First-principles data

formula	space group	system	theory	remark	result
low quartz (SiO₂)	-	C at the O position neighboring a K interstitial, total spin moment of 1 μB in the +2 charge state and 2 μB in the +1 charge state, with a metastable structure in the +1 charge state	HISS	it has rearranged away from the named sites; a lower electronic state was found; such values missed their lab check	relaxation energy in charge state +2, from the equilibrium geometry of charge state +1 2.46 eV; relaxation energy in charge state +1, from the equilibrium geometry of charge state +2 5.09 eV
H interstitial defect near the Al₂SiO₅–GaN(0001) interface	-	interface 1: amorphous Al₂SiO₅ on the (0001) Ga-terminated face of GaN, site 5.0 Å into the Al₂SiO₅, bonded to 1 O at q = +1, to 1 Si at q = -1	HISS	one site in one model; one charge is only metastable; the H stays a proton, with its electrons on the stack's own atoms; the same calculation in HSE06 missed its lab check	E(+1/0) − EV, with EV of GaN 5.97 eV
hexagonal BN	-	C at the B position neighboring a B monovacancy, at the measured lattice, charge -1, spin 1/2, about Cs symmetry, nucleus: N with 2 B at 1.38 to 1.40 Å, 2.52 Å from the atom with the most spin	r2SCAN on HSE06 geometries	-	¹⁴N nuclear quadrupole coupling constant -0.83 MHz; ∫(ρ↑ − ρ↓) dV over the atom's Voronoi cell 0.427 electrons
H adatom on Si-terminated Mo₃Si(110) at an H precoverage of 14.8 nm⁻²	-	1.35 nm² of surface per periodic cell	rev-vdW-DF2	this method missed its lab check on clean surfaces	formation energy with H₂(g) as the reference state -0.20 eV; ΔΔE_ads vs. clean surface (positive = weaker binding) -0.11 eV
MoSi₂	I4/mmm	solute Mg atoms, element-rich limits at μi = μi(pure element) or where a vacancy formation energy reaches zero, other compounds neglected	RPBE on r2SCAN geometries	the same calculation in r2SCAN missed its lab check; may not be converged with the cell's size; this route is in doubt	activation energy for Si-vacancy-mediated diffusion at equilibrium under Mo-rich conditions, referenced to the most stable site 2.31 eV; Q (V_Si mechanism, equilibrium, Si-rich, from the most stable site) 3.00 eV
the reaction SiH3Cl* → SiH2Cl* + H* on Si-terminated CoSi2(111) precovered with 1.8 PF3 per nm²	-	1.12 nm² cell	rev-vdW-DF2	not checked against measurements	ΔE_rxn (species adsorbed separately) -0.86 eV
a-InGaZnO (In:Ga:Zn = 1:4:1)	-	Ga atom (bonded to 4 O; 3.44 Å from the defect) at an O vacancy with one H 2.0 Å away (charge -1; as H on metal; the missing O was bonded to 1 In and 2 Ga; the metals nearest to the vacant site are Ga at 1.5 Å, In at 1.6 Å, Ga at 2.3 Å, Ga at 3.3 Å and Zn at 3.6 Å)	HSE06 on r2SCAN geometries	such values missed their lab check; a learned potential made the glass; metals trap two of the electrons, and in HSE06 such forms are almost never as stable as charge +1; the sign means little, as η is near 1	⁷¹Ga C_Q 4.5 MHz
reaction Ni(iPr-amd)2(g) → Ni(s) + 2 CH3CH(CH3)NCHCH3(g) + 2 C2H2(g) + 2 HCN(g) + 3 H2(g)	-	iPr-amd: N,N'-diisopropylacetamidinate	optB88-vdW//rev-vdW-DF2	this method missed its lab check, putting depositions too far uphill	ΔE_rxn (electronic) 9.33 eV; Gibbs reaction energy at 200 °C, all gases at 1 bar each 2.21 eV; Gibbs reaction energy at 300 °C, all gases at 1 bar each 0.97 eV; Gibbs reaction energy at 400 °C, all gases at 1 bar each -0.27 eV
CuInP₂S₆-type AgGaP₂Se₆ monolayer	-	structure relaxed starting from a polar configuration	LDA	the same calculation in r2SCAN+rVV10 missed its lab check; it has no polar well	upward off-centering of the mobile cation from the layer center 0.001 angstrom
gaseous TaF4(NH2)	-	name: amidotetrafluorotantalum	binary-encounter-Bethe (BEB) theory on G0W0 levels//ωB97X-D3(BJ)	not checked against measurements	peak electron-impact total ionization cross section (TICS) 11.0 Å²; electron impact energy at maximum σ_ion 106 eV
Al atom inserted into amorphous Hf₂Si₂O₅N₂	-	q = +3, midgap Fermi level, mean over the most stable site in each supercell	r2SCAN+rVV10 on r2SCAN geometries	not checked against measurements; a learned potential made the glass	insertion energy relative to bulk Al -2.16 eV; incorporation energy relative to an isolated Al atom -5.90 eV
cyclo[CH(SiH₂)CHCHCHCH](ads) → cyclo[CH(SiH)CHCHCHCH](ads) + H(ads) on Si-terminated HfSi(210) (axis convention b < c < a)	-	-	r2SCAN+rVV10//rev-vdW-DF2	not checked against measurements	ΔE_rxn (species adsorbed separately) -0.02 eV
amorphous Si3N4 with 4.3 F and 4.3 NH per nm²	-	F atom (bonded to W; one of 6 alike) of intact adsorbed WF6, coverage 0.86 per nm²	r2SCAN ΔSCF on r2SCAN+rVV10 geometries	not checked against measurements; one small patch, and a learned potential made the glass; the surface is metastable, as it has a lower form; at best metastable, as a reacted form is lower	F 1s CLS in the initial-state approximation, relative to F bonded to W in isolated WF₆ molecules -1.74 eV
monoclinic HfO2	P21/c	Ba on Hf's site next to Ti on Hf's site, in its lowest form at each charge	HSE06	not checked against measurements	minimum principal component of the elastic dipole tensor, charge state -2, Fermi level at the valence band maximum (positive for expansion) 13.3 eV; P2 (principal elastic dipole components ordered P1 ≤ P2 ≤ P3, positive = expansive), q = -2, EF = E_VBM 18.2 eV; maximum principal elastic dipole, charge -2, EF − E_VBM = 0 (positive for expansion) 36.7 eV
TaF₅* → TaF₄* + F* on Al₃Ta(110), Al-terminated, 2.9 C₂H₅ nm⁻² precoverage	-	1.4 nm² of surface per periodic cell	RPBE//rev-vdW-DF2	this method puts whole depositions too far uphill	ΔE_rxn (species adsorbed separately) -0.20 eV
In₂O₃ in the amorphous state	-	O atom (bonded to 4 In; 2.87 Å from the defect) at interstitial H (charge +1; as a hydroxyl; nearest metals In at 2.5 Å, In at 2.6 Å, In at 2.7 Å, In at 2.8 Å and In at 2.9 Å)	LAK on r2SCAN geometries	such values missed their lab check; a learned potential made the glass	¹⁷O quadrupole coupling constant (C_Q) -2.87 MHz